Computed values

NaBH8O7 in P-1, +1% biaxial strain in the (001) plane | PBE+D3(BJ) | E(ε) − E(0): 0.054 meV per atom | average of the two in-plane principal stresses (tension taken as positive): 0.495 GPa